Computed values

Q: What does HSEsol give for Y3Zn2Ga [P4/mmm]?
A: The theoretical band gap is 0.00 eV.

Q: What does PBEsol+D3(BJ) give for In2Ga2BAs5 [I-4m2] (+4.5% uniaxial strain along [110], other dimensions held)?
A: The theoretical band gap is 0.00 eV.

Q: What does HISS+SOC give for Ga<sub>4</sub>PAs<sub>2</sub>Sb [Pmm2, orthorhombic]?
A: The theoretical band gap is 1.30 eV.

Q: What does DD-r2SCANH give for ordered Sn<sub>0.75</sub>Ge<sub>0.25</sub>O<sub>2</sub> [P-4m2, tetragonal] (at a pressure of 2.5 GPa)?
A: The theoretical band gap is 4.25 eV.